Computed values

With DD-r2SCANH with spin-orbit coupling, we obtain for RbI2O5F [Pc] a minimum direct energy gap less the fundamental gap with the dielectric-dependent hybrid DD-r²SCANH of 0.05 eV.
Calculations on Cs2LiGaAs2 [Pmm2] with DFT (r2SCAN) yield a V/N of 31.8 A^3/atom.
Calculations on InHf4N3 [P63/mmc] with DFT (r2SCAN) yield a vF (rms) of 4.43 10⁵ m/s.
With r2SCAN+rVV10 with independent particles and HSE06's gap, at 589 nm, we obtain for In2ZrBr6 [R-3] a refractive-index anisotropy Δn at 589 nm (when below the direct energy gap) of 0.155 and a sub-direct-gap refractive index n(589 nm) of 2.41.
With PBEsol, Reuss's bound at 300 K, we obtain for PaB2 [P6/mmm] a PBEsol-calculated K_Reuss at 300 K of 197 GPa.
Calculations on K2TiO2F2 [Imm2] with r2SCAN+rVV10 yield a V/N of 14.3 A^3/atom.
Calculations on LaBeN2 [Immm] with r2SCAN with spin-orbit coupling yield an E_inv (r2SCAN, negative for inverted bands) of -0.47 eV.
Calculations on LiZr2N3 [C2/m] (gap: HSE06, wavelength: 589, thickness: 500) with PBE with spin-orbit coupling, by independent particles and with the shift to HSE06's gap, at long wavelengths yield an independent-particle refractive index with SOC in the long-wavelength limit of 3.02 and a long-wavelength birefringence in the independent-particle approximation with spin-orbit coupling of 0.063.
With DFT (r2SCAN), we obtain for TaRhGe [Pnma] a ΔEf of -0.59 eV/atom.
Calculations on YSiB3O8 [P212121] with DFT (r2SCAN) yield a signed distance to the hull of all other phases (positive above) of 6 meV atom⁻¹.
With DFT (r2SCAN), we obtain for MgTiSb2O6 [R3m] a net spin moment of 0.00 μB per atom.
With DFT (r2SCAN), we obtain for CsKSc2O4 [Pm] a ΔEf of -2.87 eV/atom.
With r2SCAN+rVV10, we obtain for KBaScH6 [P-6] a calculated energy band gap of 2.94 eV.
Calculations on Ti4N3 [R-3m] with DFT-PBEsol yield a square-wire resistivity ρ (w = 8 nm, T = 300 K) of 57.5 μΩ cm.
With DFT-PBE, we obtain for Ca4Cd3Bi [P4/mmm] a V/N of 29.2 A^3/atom.
With DFT (r2SCAN), we obtain for CsGaO2 [I-42d] a net spin moment of 0.00 μB per atom.